Computed values

At the r²SCAN level, V3Zn (Cmmm) (remark: the magnetic order is undecided) shows a largest atomic moment of 0.56 μB, a magnetisation of 0.00 T, a size of the spin polarisation at Fermi level of 0.00 % and a lead of parallel spins over the best other order of -1 meV per magnetic atom.

According to HSE06+D3, Ga2Ag2Te3S (C2) has a theoretical band gap of 1.55 eV.

According to r²SCAN, Mg2C3 (C2/m) has a magnetic moment of 0.00 μB/atom.

At the r²SCAN level, SiF4 (F-43m) shows a density of 1.24 g/cm³, an energy above competing phases of 47 meV/atom and a cohesive energy of 4.97 eV/atom. Measurements on SiF4 (I-43m) find a density of 2.18 g/cm³.